Within r2SCAN, InZrHfSc [#129] is found to have an electrons per atom (filled shells, Sc 3d) of 1.8, a band centre from the Fermi level (filled shells, Sc 3d) of -1.06 eV, an electrons per atom (filled shells, Hf 5d) of 3.0, a band centre from the Fermi level (filled shells, Hf 5d) of -1.51 eV, an electrons per atom (filled shells, Zr 4d) of 3.2 and a band centre from the Fermi level (filled shells, Zr 4d) of -1.33 eV.